Calculated properties

compound, space group, case, theory, intragrain lattice thermal conductivity along c for a grain size of 100 nm [W/m·K]
manganese(II) hexacyanoosmate(II) (Mn2Os(CN)6), "P-31m, no. 162", 300 K, r²SCAN, 3.1